Calculated properties

compound; space group; case; functional; remark; result
NiPt₃; Pmmm; -; r²SCAN; -; EFG asymmetry parameter η at the Ni site 0.15
Ca2La3Pt2; C2/m; -; r²SCAN; -; "V_zz at the Pt nucleus -15.1 ×10²¹ V/m²; EFG asymmetry parameter η at the Pt site 0.02"
TmAcWO₆; P312; Tm antisite on the W site (Tm_W), in the growth that favours it most; r2SCAN with HSE06 band edges; -; defect formation energy at mid-gap 2.67 eV
glassy Fe₇₃Si₅B₈P₁₄ (at.%); -; -; r²SCAN; a learned potential made the glass; modulus of elasticity 151.657 GPa
Sc6WO12; R-3; Cl on O's site, site 18f at 0.02 0.18 0.88, in the growth that favours it most; r2SCAN with HSE06 band edges; further charges may be stable; defect formation energy at mid-gap 0.96 eV
zinc-blende GaAs; F-43m; Zr on Ga's site; HSE; -; "zero-phonon line energy E_ZPL for capture of a hole by the defect with charge 0 1.05 eV; E_rel (h⁺ capture at q = 0) 0.11 eV; luminescence band maximum for radiative capture of a hole by the defect with charge 0 0.95 eV; free-to-bound emission linewidth at room temperature (hole capture in charge state 0) 0.18 eV"
Sc₂TiPt₂In₃; Amm2; -; r²SCAN; -; "V_zz at the Pt nucleus 19.7 ×10²¹ V/m²; EFG asymmetry parameter η at the Pt site 0.05"
AgHg₂InS₄; Cm; -; GW (G0W0@HSE06); -; computed energy band gap 1.06 eV
Sr₃GaAl; Pmmn; -; r²SCAN; -; ρλ along the worst axis 107 ×10⁻¹⁶ Ω m²
Pu₂N₂Se; P6₃/mmc; -; r²SCAN; -; average volume per atom 17.9 A^3/atom
double perovskite Sr₂CeIrO₆; -; -; r²SCAN; -; "V_zz at the Ir nucleus -24.9 ×10²¹ V/m²; EFG asymmetry parameter η at the Ir site 0.09"
BiCrAsO₆; C2; -; r2SCAN + SOC; -; "Cr orbital moment for magnetization along [0.71 0.26 1] -0.035 Bohr magnetons; Cr orbital moment for magnetization along [−0.30 1 −0.57] -0.031 Bohr magnetons"
MnCoAlSi; Pmmm; -; r2SCAN + SOC; -; "m_orb(Mn) for M ∥ a 0.023 Bohr magnetons; m_orb(Co) for M ∥ a 0.021 Bohr magnetons; m_orb(Al) for M ∥ a 0.000 Bohr magnetons; Mn orbital magnetic moment (spin quantization axis along c) 0.019 Bohr magnetons; Co orbital magnetic moment (spin quantization axis along c) 0.024 Bohr magnetons; Al orbital magnetic moment (spin quantization axis along c) 0.002 Bohr magnetons"
film of Bi₂O₂Se(101) (I4/mmm) on MgSe(100) (Fm3̄m); -; -; r2SCAN+rVV10 with HSE06 band edges; -; conduction-band offset (Bi₂O₂Se minus MgSe) -1.84 eV
(Bi₂O₃)₀.₅₇(Ta₂O₅)₀.₂₂(Nb₂O₅)₀.₂₁ glass; -; -; r²SCAN; a learned potential made the glass; static dielectric constant ε_0 29.347
Mo₂CoRh; Pmmm; -; r2SCAN + SOC; -; "MCA constant 0.16 MJ/m³; magnetocrystalline energy 0.056 meV per magnetic atom"
film of K₃Bi(0001) (P6₃/mmc) on ZrS₂(0001) (P3̄m1); -; -; r2SCAN+rVV10 with HSE06 band edges; this method missed its lab check; conduction-band offset (K₃Bi minus ZrS₂) -0.23 eV
SrPdAuSi₂; I4̄m2; -; r²SCAN; -; "V_zz at the Au nucleus 2.93 ×10²¹ V/m²; EFG asymmetry parameter η at the Au site 0.00; abs(C_Q) for Au 38.8 MHz; highest ν_NQR(Au) 19.4 MHz"
BaAgAuSnSe₄; C2; -; r2SCAN+rVV10; -; "root-mean-square displacement of Ag along one axis at 298 K 0.179 angstrom; root-mean-square displacement of Ba along one axis at 298 K 0.138 angstrom; root-mean-square displacement of Au along one axis at 298 K 0.150 angstrom; root-mean-square displacement of Sn along one axis at 298 K 0.118 angstrom; root-mean-square displacement of Se along one axis at 298 K 0.131 angstrom"
AgCuGa₂Te₂Se₂; C2; -; r2SCAN+rVV10; -; "rms vibrational amplitude of Ga in the a direction at 298 K 0.114 angstrom; rms displacement u_rms of Ga along [010] at T = 298 K 0.108 angstrom; rms thermal displacement of Ga atoms parallel to c at 298 K 0.113 angstrom; rms vibrational amplitude of Te in the a direction at 298 K 0.112 angstrom; rms displacement u_rms of Te along [010] at T = 298 K 0.111 angstrom; rms thermal displacement of Te atoms parallel to c at 298 K 0.107 angstrom"
Mn₅PdPt₄; Pmmm; -; r2SCAN + SOC; -; "MCA constant 0.31 MJ/m³; magnetocrystalline energy 0.056 meV per magnetic atom"
Ni₃IrZn; P2₁/c; 193Ir Mössbauer spectrum; r²SCAN; -; "Ir quadrupole splitting 0.50 mm/s; V_zz at the Ir nucleus 2.97 ×10²¹ V/m²; EFG asymmetry parameter η at the Ir site 0.77"
NaAg3F6; Amm2; -; r2SCAN shifted to the HSE06 gap; -; index of refraction at 589 nm 1.33
InAl3Sb4; P-43m; Ce on In's site; r2SCAN+rVV10 with HSE06 band edges; -; number of singly occupied orbitals in the -1 charge state 2